First-principles data

At the DFT (r2SCAN) level, the neutral Cd vacancy (site 1 of 2) in Zn3Cd2MgTe6 (Cm, No. 8) (36-atom host supercell) (remark: doubtful: the moment doesn't fit the electron count, so bands are partly filled on this k-mesh) shows a net spin magnetization integrated over the cell of 1.241 μB and a maximum spin magnetic moment on a single atom of 0.155 μB.
According to PBEsol+DMFT, a neutral Si antisite on the Mn site (site 2 of 2) in MnNa2SiSe4 (P-4, No. 81) (32-atom host supercell) has a maximum dynamically screened moment of a d shell in the paramagnetic state of 4.796 μB and a maximum instantaneous local moment of a d shell of 4.818 μB.
According to DFT-PBEsol, Ir2LaSrGe4 (Amm2, No. 38) has a bulk modulus B of 103 GPa.
At the r2SCAN+D3(BJ) level, the neutral Zr vacancy (site 1 of 2) in TiZr2Hf2Se10 (P3m1, No. 156) (45-atom host supercell) shows an average nearest-neighbor outward relaxation at the defect site of -0.095 angstrom and a maximum atomic displacement in the host lattice of 0.113 angstrom.
At the MACE-MPA-0 (machine-learned potential) level, Sn-site In in chalcopyrite zinc tin antimonide (1 out of 8) shows an energy of substitution of -0.1 eV.
At the rev-vdW-DF2 level, Ti substituting for Nb in Nb2PdSi2 (P4/mbm) (1 in 12) (remark: doubtful: it includes the strain energy of another functional's geometry) shows an energy of substitution of -0.6 eV.
According to HSEsol, AlScY2N4 (C2/m, No. 12) has a theoretical direct band gap of 2.265 eV.
At the DFT (r2SCAN) level, the neutral Ga vacancy in GaPdO2 (P63/mmc, No. 194) (32-site supercell, all Δμ = 0 relative to the elemental phases) shows a defect formation enthalpy ΔH_f of 7.1 eV.